Formula & Symmetry & System & Theory & Remark & Result \\
\hline
ordered Mg0.5Zn0.5Se & P-4m2, no. 115 & Ca on the Mg site, ordered phase of the alloy & DD-RSH-CAM & a charge may not be stable & charge-state transition level (0/2+) referenced to the VBM 0.24 eV; charge-state transition level (0/2+) under the CBM 3.51 eV \\
Cu2O & Pn-3m, no. 224 & vacancy–Cl complex (V_O–Cl_O), most stable geometry for each charge state & DD-r²SCAN & not checked against measurements & charge-state transition level (-/0) referenced to the VBM 1.15 eV; pressure derivative of the (0/-1) level position above the valence-band maximum -10 meV/GPa; pressure coefficient of EC − ε(0/-1) 31 meV/GPa \\